Calculated properties

When Mg_i in amorphous Al2O3 (for q = +2, averaged over cells with only the lowest-energy site of each counted) is calculated with r²SCAN (remark: this method missed its lab check; a learned potential made the glass), the d_min(Mg–X), X = any neighbouring atom is 1.98 Å.
We ran r²SCAN on Mg on Ga's site at the As core of the Lomer edge dislocation in GaAs (F-43m) (Burgers vector 1/2⟨110⟩, line along ⟨110⟩, glide plane (001), core structure: 5/7 ring, one defect per 16.0 Å of line) (remark: the crystal between the cell's cores is strongly sheared) and found that its nearest-neighbor distance of Mg in bulk, q = -1 is 2.54 Å and its Lowdin charge of Mg, bulk defect in charge state -1 is 1.43 e.
We ran GGA-PBEsol on substitutional Mg on the W site at the 1/2⟨111⟩ screw dislocation in cubic W (Im-3m) (slip vector 1/2⟨111⟩, line sense along ⟨111⟩, one defect per 8.2 Å of dislocation length) and found that its distance between Mg and its closest neighboring atom at the core is 2.69 Å, its Löwdin charge on Mg at the dislocation core is 1.18 e, its distance r from the core center, most stable site is 1.5 Å and its excess Voronoi volume of its most stable site in the clean dislocation core is 3.4 %.
We ran r²SCAN on Mg_i in amorphous Al3O3N (for q = +2, averaged over cells with only the lowest-energy site of each counted) (remark: this method missed its lab check; a learned potential made the glass) and found that its d_min(Mg–X), X = any neighbouring atom is 1.92 Å.
We ran r²SCAN on a-SiO2 (1 OH : 6 Si) with a single Mg interstitial (for q = +1, averaged over cells with only the lowest-energy site of each counted) (remark: this method missed its lab check; the glass is a bond-switching model) and found that its d_min(Mg–X), X = any neighbouring atom is 2.10 Å.
When substitutional Mg (Pd site) at the 1/2⟨110⟩ dislocation of edge character in cubic Pd (Fm-3m) (b = 1/2⟨110⟩, ξ ∥ ⟨112⟩, (111) glide plane, defect repeated periodically every 9.5 Å along the line) is calculated with GGA-PBEsol, the distance between Mg and its closest neighboring atom at the core is 2.64 Å, the Löwdin charge on Mg at the dislocation core is 1.14 e, the distance r from the core center, most stable site is 2.4 Å and the excess Voronoi volume of its most stable site in the clean dislocation core is 5.4 %.
When an extra Mg atom in OSG (SiCOH) with a methyl group on every Si (for q = +2, averaged over cells with only the lowest-energy site of each counted) is calculated with r²SCAN (remark: this method missed its lab check; the glass is a bond-switching model), the d_min(Mg–X), X = any neighbouring atom is 2.02 Å.
When interstitial Mg in a-Si:H with 10 at.% H (for q = +1, averaged over cells with only the lowest-energy site of each counted) is calculated with r²SCAN (remark: this method missed its lab check; a learned potential made the glass; charge or spin leaves the guest in some cells), the d_min(Mg–X), X = any neighbouring atom is 2.45 Å.
We ran r²SCAN on a single Mg interstitial in amorphous SiOₓ, x = 1.5 (for q = +2, averaged over cells with only the lowest-energy site of each counted) (remark: this method missed its lab check; the glass is a bond-switching model) and found that its d_min(Mg–X), X = any neighbouring atom is 2.01 Å.
When Co-site Mg at an ⟨a⟩ edge dislocation of the prismatic slip system in hexagonal Co (P6_3/mmc) (b = 1/3⟨11-20⟩, line direction [0001], slip plane (1-100), one defect per 8.2 Å of dislocation line) is calculated with RPBE, the shortest interatomic distance to Mg in the bulk crystal is 2.58 Å, the Lowdin charge of Mg, bulk is 1.02 e and the Hirshfeld magnetic moment of Mg in the bulk is 0.08 μB.